{"formula": "intermetallic Ru3PtAl4", "sg": "No. 47", "case": "gallium incorporated on the aluminum sublattice (next to 6 Al, 2 Pt and 6 Ru), 1/16 substitution", "xc": "r2SCAN", "ΔE_sub [eV]": 0.8}
{"formula": "intermetallic Ru5Ir", "sg": "No. 189", "case": "(10-10) face, 8.1 Å thin film", "xc": "r2SCAN", "electronic DOS in a window of about ±0.2 eV centered on the Fermi energy [states/eV per atom]": 1.389}
{"formula": "AgFNiO4S", "sg": "No. 2", "case": "neutral nickel on the sulfur site, supercell of 32 atoms", "xc": "r2SCAN", "mean outward relaxation of the nearest neighbours around the defect [angstrom]": 0.287, "max. displacement of host atoms [angstrom]": 0.630}
{"formula": "Cl5FPb2", "sg": "No. 107", "xc": "r2SCAN", "calculated band gap Eg [eV]": 1.3}